Calculated properties

## non-crystalline Al2O3 with OH, in reconstructed form, recoil ejection of Al from the surface, T = 0 K, cell area A = 1.11 nm², E_recoil = 20.33 eV, outward and ⊥ surface, Al bound to 4 substrate O atoms, height −3.04 Å relative to the topmost atom, single trajectory
r2SCAN molecular dynamics results
remark: a learned potential made the glass
kinetic energy of the Al along the normal (at 42.95 fs): 3.83 eV
kinetic energy of the Al along the normal (at 53.45 fs): 2.85 eV
kinetic energy of the Al along the normal (at 64.81 fs): 2.21 eV
kinetic energy of the Al along the normal (at 78.26 fs): 1.84 eV

## (111)-oriented aluminum with 3.6 × 10¹⁴ oxygen atoms/cm² added to its bare surface, recoil ejection of Al from the surface, outward normal kick of 6.779 eV, Al site with 6 Al-Al and 2 Al-O bonds to the surface, 0.61 Å down from the uppermost atom, 0.83 nm² surface cell at 0 K, one trajectory
r2SCAN molecular dynamics results
kinetic energy of the Al along the normal (at 66.47 fs): 1.53 eV
kinetic energy of the Al along the normal (at 83.8 fs): 0.89 eV
kinetic energy of the Al along the normal (at 104.8 fs): 0.63 eV
kinetic energy of the Al along the normal (at 128.79 fs): 0.48 eV

## AlN(0001) with 0.75 ML F (three per four top-layer Al atoms), recoil ejection of Al from the surface, single MD trajectory, 18.23 eV outward normal recoil of Al (3 Al-N, 2 Al-F surface bonds, depth 1.69 Å below the top atom), cell area 1.00 nm², 0 K
r2SCAN molecular dynamics results
kinetic energy of the Al along the normal (at 4.78 fs): 16.68 eV
kinetic energy of the Al along the normal (at 9.96 fs): 13.07 eV
kinetic energy of the Al along the normal (at 14.83 fs): 10.83 eV
kinetic energy of the Al along the normal (at 21.13 fs): 9.41 eV
kinetic energy of the Al along the normal (at 26.78 fs): 8.21 eV
kinetic energy of the Al along the normal (at 34.02 fs): 7.15 eV